First-principles data

- TiPtSi in P6₃mc: PET-OMat-S (machine-learned potential) bulk modulus B_0 163 GPa
- Cs₂HfF₆ in Fm-3m: DFT (PBEsol) calculated band gap 7.4 eV
- RbScTe₂ in P6₃/mmc, -0.8% biaxial strain in the (0001) plane: DFT (PBEsol) (remark: without LO-TO splitting) highest phonon wavenumber at q = 0 (without LO–TO splitting) 248 cm-1
- HfVN₂ in P-6: vdW-DF2 enthalpy of formation -1.1 eV per atom